DFT results

clean C54-TiSi$_2$(001), Ti atom (bonded to 4 O, and to 2 Si of the surface) of intact adsorbed Ti(OiPr)4, coverage 0.64 per nm²; RPBE ΔSCF on r2SCAN+rVV10 geometries (remark: its lab check passed, but had no case like this; the thin slab distorts; the surface is metastable, as it has a lower form; less sure for a transition metal in a compound); titanium 2p3/2 core-electron binding energy shift (ΔCEBE) from the same level in the substrate: 1.85 eV
bare TiN(100), surface Ti atom (bonded to 5 N, and to Si of the adsorbate; 0.1 Å below the adsorbate-free surface's top heavy atom) beside reacted SiMeCl3 (split into CH3Cl2Si (on Ti) and Cl (on Ti)), coverage 0.86 per nm²; PBEsol ΔSCF on r2SCAN+rVV10 geometries (remark: its lab check passed, but had no case like this; other products may be lower); titanium 2p3/2 core-electron binding energy shift (ΔCEBE) from the same level in the substrate: -0.03 eV